Computed values

Ga3RhScSn2Y2 (space group Amm2, #38) / r2SCAN / absorption of a small sphere in water (400 to 700 nm): 11 μm²/μm³ / absorption of a small sphere in water (700 to 1350 nm): 3.5 μm²/μm³
Ba2TeCl2 (space group P-3m1) / r2SCAN+rVV10 shifted to the HSE06 gap / onset of direct absorption at 1 per μm: 4.02 eV / calculated onset above band gap: 0.29 eV / onset of direct absorption at 10 per μm: 4.14 eV / direct absorption at 589 nm: 0.00 per μm / efficiency of an ideal solar cell 0.5 μm thick by direct absorption: 0.0 %
BMgNiRh2 (space group P4/mmm, #123) / r2SCAN / mean interband ε2 from 800 to 2500 nm: 31
Li3Pm2Te6Y (space group C2/m, #12) / r2SCAN+rVV10 shifted to the HSE06 gap / refractive index at long wavelengths: 2.78 / electronic permittivity: 7.73 / refractive index at 589 nm: 3.21 / birefringence at long wavelengths: 0.120 / birefringence at 589 nm: 0.237 / onset of direct absorption at 1 per μm: 2.68 eV
GaHfPt2 (space group P6_3/mmc, #194) / r2SCAN / mean interband ε2 from 800 to 2500 nm: 15
C16H12O3 (space group P2_1, #4) / r2SCAN+rVV10 / formation energy: -0.16 eV per atom
S4Br2O15 (space group P1) / r2SCAN+rVV10 / electron mass (along b): 0.52 m_e / electron mass (at 15° from c): 24 m_e
Ba2Mg3AlGe4 (space group P-4m2) / r2SCAN / permittivity at 633 nm (ε1): 12 / permittivity at 633 nm (ε2): 14